Task: estimate the r²SCAN ΔSCF result for a Zr atom (bonded to 5 O at 1.94 to 2.32 Å; 3.4 Å into the amorphous ZrO2 from the electrode's outer plane) in a stack of amorphous ZrO2 sandwiched between TiN(001) electrodes with 5.2 additional O atoms/nm² (remark: atoms' shifts narrowly missed their lab check; one small model of the interface; a final state screened by an electron from the metal, up to 1 eV under the poorly screened one; the oxide's binding energies are probably too high).
Answer: Fermi-referenced Zr 3d binding energy of the solid minus the vacuum-referenced value for ZrF4 gas -9.18 eV

Q: What does r²SCAN ΔSCF give for a Zr atom (bonded to 4 O at 2.19 to 2.31 Å and 1 Ti at 2.97 Å; 2.5 Å into the orthorhombic Hf0.5Zr0.5O2 from the electrode's outer plane that the polarization points towards) in a stack of orthorhombic Hf0.5Zr0.5O2 between TiN(111) electrodes (remark: atoms' shifts narrowly missed their lab check; one small model of the interface; the stack's own moments are left out; a final state screened by an electron from the metal, up to 1 eV under the poorly screened one; the oxide's binding energies are probably too high)?
A: The Fermi-referenced Zr 3d binding energy of the solid minus the vacuum-referenced value for ZrF4 gas is -11.39 eV.

Q: What does LAK ΔSCF on r²SCAN geometries give for a Zr atom (bonded to 5 O at 2.04 to 2.15 Å and 2 Pt at 2.83 to 3.41 Å; 2.5 Å into the amorphous ZrO2 from the electrode's outer plane) in a stack of amorphous ZrO2 between Pt(111) electrodes (remark: atoms' shifts narrowly missed their lab check; one small model of the interface; the oxide's binding energies are probably too high)?
A: The Fermi-referenced Zr 3d binding energy of the solid minus the vacuum-referenced value for ZrF4 gas is -10.09 eV.

Q: What does LAK ΔSCF on r²SCAN geometries give for a Zr atom (bonded to 5 O at 1.90 to 2.10 Å; 3.5 Å into the orthorhombic Hf0.5Zr0.5O2 from the electrode's outer plane that the polarization points away from) in a stack of Hf0.5Zr0.5O2 (orthorhombic) between two W(001) contacts (remark: atoms' shifts narrowly missed their lab check; one small model of the interface; a final state screened by an electron from the metal, up to 1 eV under the poorly screened one; the oxide's binding energies are probably too high)?
A: The Fermi-referenced Zr 3d binding energy of the solid minus the vacuum-referenced value for ZrF4 gas is -9.30 eV.